Crystal & Case & Functional & Remark & ¹⁷O quadrupole coupling C_Q (eQV_zz/h) [MHz] \\
\hline
low-density amorphous structure of InGaZnO4 at 4.75 grams per cubic centimetre & O atom (bonded to 2 In and 1 Ga; 3.35 Å from the defect) at interstitial H (charge +1; as a hydroxyl; nearest metals Ga at 2.3 Å, Ga at 2.6 Å, In at 2.7 Å, Ga at 2.9 Å and Ga at 3.1 Å) & LAK on r2SCAN geometries & such values missed their lab check; a learned potential made the glass; includes a lasting rearrangement of the glass & 5.65 \\